[PET-OMAD-S (machine-learned potential)] rhombohedral Ga3AlO6 (No. 146), under biaxial strain of +2% in the (0001) plane: volume per atom = 9.7 Å³/atom